First-principles data

monoclinic CaGe$_{4}$O$_{9}$ (C2, monoclinic), La substitutional on Ca (La$_{\mathrm{Ca}}$)
functional: HSE06
(+/-) level relative to the valence band maximum: 4.57 eV
(+/-) level's depth below the conduction band minimum: 0.60 eV

orthorhombic Mg$_{2}$InSbN$_{4}$ (Pmn2$_{1}$, orthorhombic), O substitutional on N (O$_{\mathrm{N}}$), Wyckoff position 2a (0, 0.68, 0.63)
functional: r²SCAN with HSE06 band edges
(+/0) level relative to the valence band maximum: 2.21 eV
donor ionization energy (+/0): 0.03 eV

monoclinic CaHfSiO$_{5}$ (C2/c, monoclinic), O-site vacancy (V$_{\mathrm{O}}$), 4e Wyckoff site, (x, y, z) = (0, 0.09, 0.25)
functional: DD-RSH-CAM
(2+/+) level relative to the valence band maximum: 5.37 eV
(2+/+) level's depth below the conduction band minimum: 3.14 eV
(+/0) level relative to the valence band maximum: 6.43 eV
donor ionization energy (+/0): 2.08 eV
acceptor ionization energy (0/-): 7.51 eV
(0/-) level's depth below the conduction band minimum: 0.99 eV

Cd4BeS5 (I-4), V on Cd's site
functional: r²SCAN with HSE06 band edges
(2+/+) level relative to the valence band maximum: 0.22 eV
(2+/+) level's depth below the conduction band minimum: 2.37 eV
(+/0) level relative to the valence band maximum: 1.89 eV
donor ionization energy (+/0): 0.70 eV

orthorhombic MgSiN$_{2}$, N self-interstitial (N$_{\mathrm{i}}$)
functional: r²SCAN with HSE06 band edges
(2+/+) level relative to the valence band maximum: 0.91 eV
(2+/+) level's depth below the conduction band minimum: 4.62 eV
(+/0) level relative to the valence band maximum: 1.56 eV
donor ionization energy (+/0): 3.97 eV
acceptor ionization energy (0/-): 2.51 eV
(0/-) level's depth below the conduction band minimum: 3.02 eV

monoclinic InSb$_{2}$S$_{4}$Cl (C2/m, monoclinic), Mn substitutional on In (Mn$_{\mathrm{In}}$)
functional: HSE06
(+/0) level relative to the valence band maximum: 0.31 eV
donor ionization energy (+/0): 1.89 eV
acceptor ionization energy (0/-): 0.60 eV
(0/-) level's depth below the conduction band minimum: 1.60 eV

tetragonal ordered Mg$_{0.5}$Cd$_{0.5}$Te (P$\bar{4}$m2, tetragonal), In substitutional on Cd (In$_{\mathrm{Cd}}$)
functional: DD-RSH-CAM
(+/0) level relative to the valence band maximum: 2.40 eV
donor ionization energy (+/0): 0.51 eV
acceptor ionization energy (0/-): 2.44 eV
(0/-) level's depth below the conduction band minimum: 0.47 eV

orthorhombic Cd$_{2}$ZnSe$_{2}$S (Cmc2$_{1}$, orthorhombic), In substitutional on Cd (In$_{\mathrm{Cd}}$)
functional: HSE06
(+/0) level relative to the valence band maximum: 2.00 eV
donor ionization energy (+/0): 0.02 eV

tetragonal CuHg$_{2}$AlSe$_{4}$ (I$\bar{4}$, tetragonal), Se-site vacancy (V$_{\mathrm{Se}}$)
functional: r²SCAN+rVV10 with HSE06 band edges
remark: further charges may be stable
(2+/0) level relative to the valence band maximum: 0.16 eV
(2+/0) level's depth below the conduction band minimum: 0.71 eV

monoclinic BaAs$_{2}$ (Pc, monoclinic), S substitutional on As (S$_{\mathrm{As}}$), Wyckoff position 2a (0.72, 0.15, 0.25)
functional: HSE06
remark: further charges may be stable
(+/-) level relative to the valence band maximum: 0.63 eV
(+/-) level's depth below the conduction band minimum: 0.19 eV

tetragonal ordered Mg$_{0.5}$Zn$_{0.5}$Te (I$\bar{4}$2d, tetragonal), antisite Zn on the Te sublattice (Zn$_{\mathrm{Te}}$)
functional: r²SCAN+rVV10 with HSE06 band edges
(-/2-) level relative to the valence band maximum: 2.51 eV
(-/2-) level's depth below the conduction band minimum: 0.28 eV

Ge4Se3S (P-1), Zr on Ge's site, site 2i at 0.24 0.62 0.62
functional: DD-RSH-CAM
remark: further charges may be stable
(2+/+) level relative to the valence band maximum: 0.58 eV
(2+/+) level's depth below the conduction band minimum: 0.87 eV

orthorhombic RuAl$_{2}$ (Fddd, orthorhombic), H interstitial (H$_{\mathrm{i}}$)
functional: r²SCAN with HSE06 band edges
(+/0) level relative to the valence band maximum: 0.58 eV
donor ionization energy (+/0): 0.01 eV

AgAuCl4 (C2/c), Au vacancy
functional: r²SCAN+rVV10 with HSE06 band edges
remark: further charges may be stable
(+/0) level relative to the valence band maximum: 0.39 eV
donor ionization energy (+/0): 1.38 eV
acceptor ionization energy (0/-): 1.12 eV
(0/-) level's depth below the conduction band minimum: 0.65 eV

HfZrO4 (Pc), Sc on Hf's site, an ordered alloy
functional: HSE06
acceptor ionization energy (0/-): 0.72 eV
(0/-) level's depth below the conduction band minimum: 4.87 eV

cubic Y$_{2}$O$_{3}$, vacancy-Si pair (V$_{\mathrm{Y}}$–Si$_{\mathrm{Y}}$)
functional: r²SCAN
remark: Si_Y–v_Y(+2) can rearrange into a lower defect; the host may rearrange around Si_Y–v_Y(+2); a lower state of Si_Y–v_Y(+2) may be missing; the host may rearrange around Si_Y–v_Y(+1)
(2+/+) level relative to the valence band maximum: -0.53 eV